{"formula": "Rh₇Ir₂", "sg": "P3̄1m, #162", "xc": "LDA", "density of states within about 0.2 eV of the Fermi level [states/eV per atom]": 1.234}
{"formula": "wurtz-stannite HgCu₂SiS₄", "case": "Sn substituting for Hg (Sn_Hg), 1 in 4", "xc": "MACE-MPA-0 (machine-learned potential)", "substitution energy [eV]": 0.0}
{"formula": "AlMg₂NaSe₄", "sg": "I4̄2m, #121", "xc": "PBEsol", "formation energy [eV per atom]": -1.1}
{"formula": "Ba₄SeTe₃", "sg": "Pmmm, #47", "case": "Bi substituting for Te (Bi_Te) (site 2 of 2), 1 in 12", "xc": "r²SCAN", "net spin moment of the cell [μB]": 1}
{"formula": "MnTa₃Mg₄N₈", "sg": "R3̄m, #166", "case": "neutral Mg vacancy defect (Vac_Mg) (site 2 of 2), 32-atom cell, from the pure elements", "xc": "r²SCAN+rVV10", "remark": "doubtful: it includes the strain energy of another functional's geometry", "formation energy [eV]": 2.2}
{"formula": "Pt₃Sn₂S₃Se₇", "sg": "P3m1, #156", "case": "neutral S-on-Se antisite defect (S_Se) (site 3 of 7), 45-atom cell, from the pure elements", "xc": "rVV10", "formation energy [eV]": -0.3}
{"formula": "W₅Ta₂Al", "sg": "Pm, #6", "xc": "r²SCAN", "elastic Debye temperature [K]": 332.7}
{"formula": "Pd8Sn", "sg": "I4/mmm", "case": "(110) surface, 11.7 Å film", "xc": "r²SCAN", "mean distance to the nearest neighbour [Å]": 2.761, "distance between the film's outermost nuclei [Å]": 9.819, "shortest distance between two atoms [Å]": 2.741}
{"formula": "Cd2SPo", "sg": "I-42d", "xc": "PET-MAD-S 1.6 (machine-learned potential)", "shear modulus (Hill average) [GPa]": 13.48, "Young's modulus (Hill average) [GPa]": 36.81, "elastic constant C11 [GPa]": 56.52, "elastic constant C12 [GPa]": 39.97, "elastic constant C13 [GPa]": 40.44, "elastic constant C33 [GPa]": 55.12}
{"formula": "Mn₃B₄", "sg": "Immm, #71", "case": "(100) face, 7.3 Å film", "xc": "HSE03", "net magnetic moment [μB per atom]": 1.3}
{"formula": "PdYBC", "sg": "P4/nmm, #129", "xc": "PBEsol", "density of states within about 0.2 eV of the Fermi level [states/eV per atom]": 0.201, "shear modulus (Hill average) [GPa]": 83.70, "Young's modulus (Hill average) [GPa]": 215.2, "elastic constant C11 [GPa]": 255.9, "elastic constant C12 [GPa]": 121.0, "elastic constant C13 [GPa]": 112.0}
{"formula": "PdHfSi", "sg": "Pnma, #62", "case": "neutral Pd-on-Hf antisite defect (Pd_Hf), 24-atom cell", "xc": "LDA", "theoretical gap between filled and empty levels [eV]": 0.000}